We ran SCAN+rVV10 on GeTe2 (germanium ditelluride) [No. 164] and found that its cell volume per atom is 26.7 Å³/atom.

We ran SCAN on LaMg6Al2 [No. 123] and found that its cell volume per atom is 23.3 Å³/atom.